Computed values

Within HSE06//r2SCAN+rVV10, rearranged OH-terminated amorphous InGaZnO₄ with 1.7 OH/nm² replaced by Cl (1.16 nm² supercell) (remark: one patch of a glass that a learned potential made) is found to have a change in vacuum level on surface modification, aligned to the potential in the slab interior of 0.65 eV.

the (-111) surface of monoclinic HfO₂, bare at first, after ligand exchange of 5.3 O per nm² at a ratio of 2 Cl per O (1.31 nm² supercell) was studied in RPBE//r2SCAN+rVV10 (remark: a rebuilt layer, which a real surface needn't reach), where its change in vacuum level on surface modification, aligned to the potential in the slab interior equals 2.24 eV.

GaN(0001) with a mixed termination of 75% Ga–OH and 25% Ga–H₂O, after Cl replaces 5.7 × 10¹⁴ OH per cm² (1.05 nm² supercell) was studied in HSE06//r2SCAN+rVV10 (remark: a rebuilt layer, which a real surface needn't reach; the polar slab has an unscreened field; the starting surface has a lower form), where its change in vacuum level on surface modification, aligned to the potential in the slab interior equals 0.84 eV.

Within r2SCAN+rVV10, amorphous SiO₂ with F (rearranged, 0.7 O replaced per nm², 2 F added per O removed) (1.45 nm² supercell) (remark: one patch of a glass that a learned potential made) is found to have a change in vacuum level on surface modification, aligned to the potential in the slab interior of -0.01 eV.

Within HSE06//r2SCAN+rVV10, initially bare monoclinic ZrO2(-111), after replacing 3.0 O per nm² by 2 Cl each (1.33 nm² cell) is found to have a change in vacuum level on surface modification, aligned to the potential in the slab interior of 1.28 eV.

the clean (2×2) adatom-reconstructed Si(111) surface, with rest atoms, after uptake of 10.4 H atoms/nm² (1.53 nm² supercell) was studied in rev-vdW-DF2//r2SCAN+rVV10 (remark: a rebuilt layer, which a real surface needn't reach; r2SCAN+rVV10 missed its lab check on level shifts), where its change in vacuum level on surface modification, aligned to the potential in the slab interior equals -0.19 eV.

bare anatase TiO₂(101) after fluorine-for-oxygen substitution (0.9 O nm⁻² replaced, F:O exchange ratio 2:1) (1.16 nm² supercell) was studied in rev-vdW-DF2//r2SCAN+rVV10, where its change in vacuum level on surface modification, aligned to the potential in the slab interior equals 0.36 eV.

initially clean bixbyite In₂O₃(111) after adsorption of 1.7 HBr/nm² (1.78 nm² supercell) was studied in HSE06//r2SCAN+rVV10, where its change in vacuum level on surface modification, aligned to the potential in the slab interior equals 0.00 eV.

initially bare α-Al2O3(0001), after replacing 0.7 O per nm² by 2 Br each (1.37 nm² cell) was studied in HSE06//r2SCAN+rVV10, where its change in vacuum level on surface modification, aligned to the potential in the slab interior equals 1.30 eV.

the initially clean α-MoO₃(010) surface after adsorption of 1.5 HF molecules per nm² (1.29 nm² supercell) was studied in HSE06//r2SCAN+rVV10 (remark: the slab may be too thin), where its change in vacuum level on surface modification, aligned to the potential in the slab interior equals 0.00 eV.

Within HSE06//r2SCAN+rVV10, GaAs(110) + 4.4 Cl/nm² (adsorbed on the bare surface) (1.35 nm² supercell) (remark: a rebuilt layer, which a real surface needn't reach; r2SCAN+rVV10 missed its lab check on level shifts) is found to have a change in vacuum level on surface modification, aligned to the potential in the slab interior of 0.89 eV.

initially bare InP(110), after adsorbing 1.4 Cl per nm² (1.47 nm² cell) was studied in rev-vdW-DF2//r2SCAN+rVV10 (remark: r2SCAN+rVV10 missed its lab check on level shifts), where its change in vacuum level on surface modification, aligned to the potential in the slab interior equals 0.41 eV.

Within r2SCAN+rVV10, an initially adsorbate-free β-Ga₂O₃(010) surface in a rearranged configuration, with O atoms replaced at an areal density of 5.1 nm⁻², each by 2 Cl (1.37 nm² supercell) (remark: a rebuilt layer, which a real surface needn't reach) is found to have a change in vacuum level on surface modification, aligned to the potential in the slab interior of 0.22 eV.

initially bare AlN(10-10) with 1.1 N per nm² removed and 3 F put in place of each (0.93 nm² supercell) was studied in r2SCAN+rVV10, where its change in vacuum level on surface modification, aligned to the potential in the slab interior equals 1.21 eV.

initially pristine wurtzite ZnO(10-10) with HBr adsorbed at 3.0 nm⁻² (1.34 nm² supercell) was studied in HSE06//r2SCAN+rVV10, where its change in vacuum level on surface modification, aligned to the potential in the slab interior equals 0.49 eV.

Within RPBE//r2SCAN+rVV10, a restructured amorphous Si₃N₄ surface bearing NH₂ and NH following exchange of 1.7 NH₂ per nm² for fluorine (1.16 nm² supercell) (remark: one patch of a glass that a learned potential made) is found to have a change in vacuum level on surface modification, aligned to the potential in the slab interior of 0.40 eV.

the (2×1)-reconstructed Si₀.₅Ge₀.₅(100) surface with every dimer atom capped by a single Cl, after adsorbing 1.6 × 10¹⁴ O atoms/cm² (1.23 nm² supercell) was studied in HSE06//r2SCAN+rVV10 (remark: a rebuilt layer, which a real surface needn't reach; one random arrangement of the alloy; r2SCAN+rVV10 missed its lab check on level shifts), where its change in vacuum level on surface modification, aligned to the potential in the slab interior equals 0.04 eV.

initially bare Ge(100), with buckled dimers (p(2×2)), after adsorbing 15.6 F per nm² (1.28 nm² cell) was studied in HSE06//r2SCAN+rVV10 (remark: a rebuilt layer, which a real surface needn't reach; r2SCAN+rVV10 missed its lab check on level shifts), where its change in vacuum level on surface modification, aligned to the potential in the slab interior equals 2.80 eV.

Within r2SCAN+rVV10, initially bare MgO(100), after replacing 5.7 O per nm² by 2 F each (1.41 nm² cell) (remark: a rebuilt layer, which a real surface needn't reach) is found to have a change in vacuum level on surface modification, aligned to the potential in the slab interior of -0.24 eV.

Within HSE06//r2SCAN+rVV10, 4H-SiC(0001), with one H on each top Si atom, after adsorbing 2.0 H per nm² (0.98 nm² cell) (remark: a rebuilt layer, which a real surface needn't reach; on the hexagonally stacked one of this polytype's two terraces; r2SCAN+rVV10 missed its lab check on level shifts) is found to have a change in vacuum level on surface modification, aligned to the potential in the slab interior of -0.06 eV.

initially clean bixbyite Y₂O₃(111) after adsorption of 0.5 HF/nm² (1.94 nm² supercell) was studied in rev-vdW-DF2//r2SCAN+rVV10, where its change in vacuum level on surface modification, aligned to the potential in the slab interior equals -0.15 eV.

Within rev-vdW-DF2//r2SCAN+rVV10, fluorinated rutile SnO2(110), with 4.7 terminal F and 4.7 bridging F per nm², after replacing 3.1 O per nm² by 2 F each (1.29 nm² cell) (remark: a rebuilt layer, which a real surface needn't reach; sensitive to the slab's thickness) is found to have a change in vacuum level on surface modification, aligned to the potential in the slab interior of 0.76 eV.